[r2SCAN] rhombohedral Ba2Pd6SiAs(11-20) slab in R-3m, d_slab = 10.0 Å: γ_surf = 0.91 J/m²
[EAM (force field)] monoclinic Pd2Au(001) slab in C2/c, d_slab = 6.9 Å: γ_surf = 1.30 J/m²
[PBEsol] Cs2SrZn2S4 in C2/m, (010) surface, 6.1 Å film: γ_surf = 0.56 J/m²
[r2SCAN] monoclinic CaTi2WO8(100) slab in C2/m, d_slab = 10.5 Å: γ_surf = 0.62 J/m²
[r2SCAN] CsRbPtC2 in P3m1, (11-20) surface, 11.0 Å film: γ_surf = 0.31 J/m²
[PBEsol] tetragonal La3Pd2Si2N3(100) slab in I4/mmm, d_slab = 3.9 Å: γ_surf = 1.13 J/m²
[MACE-MPA-0+D3(BJ) (machine-learned potential)] triclinic BaSiTe3(100) slab in P-1, d_slab = 16.9 Å: γ_surf = 0.26 J/m²
[r2SCAN+D4] AgBi2S3F in P21/m, (010) surface, 3.9 Å film (remark: doubtful: it includes the strain energy of another functional's geometry): γ_surf = 0.40 J/m²
[PET-OMat-S (machine-learned potential)] hexagonal MnCoGe(11-20) slab in P6_3/mmc, d_slab = 4.0 Å: γ_surf = 1.49 J/m²
[HSEsol] Y2AgSe in Cmcm, (110) surface, 11.7 Å film (remark: doubtful: it includes the strain energy of another functional's geometry): γ_surf = 1.23 J/m²
[LDA] rhombohedral MgPdF6(10-10) slab in R-3, d_slab = 4.3 Å (remark: doubtful: it includes the strain energy of another functional's geometry): γ_surf = 0.99 J/m²
[PBEsol] CaLaO4 in Cm, (010) surface, 4.0 Å film: γ_surf = 0.77 J/m²
[PBEsol] tetragonal Hf5Te4(110) slab in I4/m, d_slab = 15.0 Å: γ_surf = 0.64 J/m²
[HSE06] hexagonal lithium chloride (LiCl) in P6_3/mmc, (11-20) surface, d_slab = 10.6 Å: γ_surf = 0.15 J/m²
[sX-LDA] BaCu2HfSe4 in I222, (100) surface, 12.6 Å film (remark: doubtful: it includes the strain energy of another functional's geometry): γ_surf = 0.45 J/m²
[SevenNet-l3i5 (machine-learned potential)] orthorhombic MoCo2(001) slab in Cmcm, d_slab = 6.1 Å: γ_surf = 2.85 J/m²
[PBEsol] PdF3 in P321, (10-10) surface, 6.3 Å film: γ_surf = 0.34 J/m²
[PBEsol] cubic Ti2Rh6B(111) slab in Fm-3m, d_slab = 13.5 Å: γ_surf = 2.60 J/m²
[HSE06] Fe4Rh5Cu in P4/mmm, (101) surface, 11.7 Å film (remark: doubtful: it includes the strain energy of another functional's geometry): γ_surf = 2.38 J/m²
[PBEsol] tetragonal BaSr3S4(110) slab in P4/mmm, d_slab = 6.1 Å: γ_surf = 0.39 J/m²
[vdW-DF-C09] AgCu2 in I4/mmm, (110) surface, 7.7 Å film: γ_surf = 1.81 J/m²
[r2SCAN+SOC] CaCuSb in P63/mmc, (11-20) surface, 8.8 Å film: γ_surf = 0.93 J/m²
[PBEsol] Mg3VRh4 in P4/mmm, (110) surface, 6.5 Å film: γ_surf = 1.91 J/m²
[r2SCAN+SOC] monoclinic CaAu3Sn3(010) slab in P2_1/m, d_slab = 9.4 Å (remark: doubtful: it includes the strain energy of another functional's geometry): γ_surf = 0.60 J/m²
[PBEsol] tetragonal SrTiNiAs2(100) slab in I-4m2, d_slab = 5.9 Å: γ_surf = 1.43 J/m²
[HISS] orthorhombic CoCuInBi(010) slab in Pmc2_1, d_slab = 16.4 Å (remark: doubtful: it includes the strain energy of another functional's geometry): γ_surf = 0.39 J/m²
[HSE06] rhombohedral HfZr2N(11-20) slab in R-3m, d_slab = 4.8 Å (remark: doubtful: it includes the strain energy of another functional's geometry): γ_surf = 2.02 J/m²
[HSE06] rhombohedral Ta7Rh6(10-11) slab in R-3m, d_slab = 4.4 Å (remark: doubtful: it includes the strain energy of another functional's geometry): γ_surf = 2.81 J/m²
[PET-OMat-S (machine-learned potential)] SmAgPb in P63mc, (10-10) surface, 4.2 Å film: γ_surf = 0.91 J/m²
[HSE06] TaVSi in P4/nmm, (100) surface, 5.3 Å film (remark: doubtful: it includes the strain energy of another functional's geometry): γ_surf = 3.10 J/m²
[PBEsol] tetragonal Hf2Zn(100) slab in I4/mmm, d_slab = 9.6 Å: γ_surf = 2.08 J/m²
[optB88-vdW] tetragonal MgPt2Al(110) slab in P4/mmm, d_slab = 10.2 Å (remark: doubtful: it includes the strain energy of another functional's geometry): γ_surf = 1.51 J/m²